crystal & space group & case & method & remark & result \\
\hline
rhombohedral Hf$_3$Zr$_4$N$_7$ (hafnium zirconium nitride) & R3 & - & DFT-HSE06 & - & D(E) averaged from about 0.4 eV below to about 0.4 eV above E$_F$ 0.287 states/eV per atom \\
triclinic Ba-Mg-In compound Ba$_5$Mg$_4$In$_4$ & P$\bar{1}$ & neutral interstitial H atom ($\mathrm{H_{i}}$), simulation box of 26 atoms & MGGAC & - & D(E) averaged from about 0.4 eV below to about 0.4 eV above E$_F$ 0.717 states/eV per atom \\
orthorhombic Nb$_2$WReSe$_8$ (niobium tungsten rhenium selenide) & Pmm2 & substitutional In on the Re site ($\mathrm{In_{Re}}$), 1-in-4 replacement & r²SCAN+D3(BJ) & doubtful & D(E) averaged from about 0.4 eV below to about 0.4 eV above E$_F$ 0.270 states/eV per atom; spin polarization ratio near the Fermi energy -37.50 %; net spin magnetisation per cell 7.126 μB; largest single-site spin moment (m$_{max}$) 0.559 μB \\
Mg9In2Al & P4/mmm & Cd substituting for Mg (site 1 of 4), 1 in 36 & DFT-HSE06 & - & D(E) averaged from about 0.4 eV below to about 0.4 eV above E$_F$ 0.345 states/eV per atom \\